Calculated properties

| compound | system | functional | remark | quadrupole coupling C_Q of ¹⁷O [MHz] |
|---|---|---|---|---|
| amorphous InGaZnO4 with a low mass density of 5.24 g cm⁻³ | O atom (bonded to 1 Ga and 2 Zn at 1.80 to 1.92 Å), sample 8, generated by quenching, no defect introduced | LAK on r²SCAN geometries | such values missed their lab check; a learned potential made the glass | -4.05 |